Simulation summary

At the r²SCAN+rVV10 level, the potassium lead thallium bromide KPbTlBr<sub>6</sub> in P312 shows a calculated band gap of 1.50 eV. According to r2SCAN, Ge5 Si1 Sn2 in Cm (under biaxial strain of +3% in the (001) plane) has a longest distance from Sn to its first shell of neighbours of 2.684 Å and a strain normal to the (001) plane of -1.746 %. According to HISS, the hafnium ruthenium nickel silicide HfRuNiSi<sub>2</sub> in I-4m2 has a lowest optical phonon at the zone centre (negative if imaginary) of 121.0 cm⁻¹. At the PET-MAD-S 1.6 (machine-learned potential) level, intermetallic CdAgZn in P-6m2 shows a lowest optical phonon at the zone centre (negative if imaginary) of 23.35 cm⁻¹. According to PBEsol, intermetallic SrLaPt<sub>2</sub>Zn<sub>2</sub> in P-3m1 has a lowest optical phonon at the zone centre (negative if imaginary) of 57.30 cm⁻¹. According to PBEsol, intermetallic Ni<sub>3</sub>Sn in P6<sub>3</sub>/mmc (uniaxial strain ∥ [1-100]: -1.2%) has a density of states within about 0.2 eV of the Fermi level of 0.585 states/eV per atom, an energy relative to the unstrained cell of 1.306 meV/atom and a uniaxial stress, positive in tension of -2.810 GPa. According to r2SCAN, rock-salt InN in Fm-3m (+1% uniaxial strain along [111]) has an energy relative to the unstrained cell of 1.280 meV/atom and a uniaxial stress, positive in tension of 3.256 GPa. At the PBEsol level, TiRuNiAl in F-43m shows a lowest optical phonon at the zone centre (negative if imaginary) of 196.6 cm⁻¹. At the HISS level, the lutetium indium selenide LuInSe<sub>2</sub> in R3m (under biaxial strain of -0.5% in the (0001) plane) shows a volume of 27.6 Å³ per atom. According to HSE06+D3, B2 C8 Hg1 N8 in P-3m1 (under biaxial strain of -1.5% in the (0001) plane) has a volume of 16.4 Å³ per atom. According to PBEsol, MgTi2CSn in P4/mmm has a calculated band gap of 0.00 eV. At the r²SCAN+D3(BJ) level, Se1 Te1 W1 in C2/m (under biaxial strain of -1% in the (100) plane) shows a lowest optical phonon at the zone centre (negative if imaginary) of 104.3 cm⁻¹. According to PBEsol, CdSrBiAsO6 in R3 (remark: without LO-TO splitting) has a highest zone-center phonon frequency of 661 cm⁻¹. At the mBJ level, the magnesium zinc selenide MgZn<sub>3</sub>Se<sub>4</sub> in Pmm2 shows a calculated smallest direct gap of 3.020 eV. According to PBEsol, the zirconium titanium vanadium carbide Zr<sub>3</sub>TiV<sub>2</sub>C<sub>6</sub> in P3m1 has an elastic constant C33 of 470.5 GPa, an elastic constant C44 of 191.0 GPa, a Poisson's ratio (Hill average) of 0.230, a longitudinal speed of sound in a polycrystal of 8.846 km/s, a transverse speed of sound in a polycrystal of 5.239 km/s and an elastic Debye temperature of 779.2 K. According to PET-OMat-S (machine-learned potential), the magnesium tin selenide Mg<sub>3</sub>SnSe<sub>4</sub> in P4/mmm (same cell size and shape as Mg<sub>3</sub>SnS<sub>4</sub>) (remark: without LO-TO splitting) has a highest zone-center phonon frequency of 316 cm⁻¹.